crystal & symmetry & system & theory & remark & result \\
\hline
NiCu5Sn2 & Amm2 & on the lattice of AgCu5Sn2 & PBEsol & doubtful & DOS near E_F (about ±0.2 eV) 0.416 states/eV per atom \\
Pd3Ir3GeSi2 & P-6 & - & LDA & - & DOS near E_F (about ±0.2 eV) 0.669 states/eV per atom \\
YTaN2 & P63/mmc & - & PBEsol & - & DOS near E_F (about ±0.2 eV) 0.042 states/eV per atom; modulus of rigidity (Hill average) 175.5 GPa; aggregate Young's modulus Y (VRH) 431.0 GPa; elastic stiffness constant C11 481.2 GPa; elastic stiffness constant C12 147.2 GPa; elastic stiffness constant C13 150.6 GPa \\
TaW2MoN4 & Amm2 & - & r2SCAN & - & DOS near E_F (about ±0.2 eV) 0.416 states/eV per atom \\